Calculated properties

Formula & Symmetry & Case & Functional & Result \\
\hline
Co$_5$Fe$_4$ & I4/mmm, tetragonal & (301) slab & DFT-r2SCAN & work function 4.87 eV \\
Li18AuTa17O36 & P3m1 & - & DFT-r2SCAN & net moment 0.00 μB/atom \\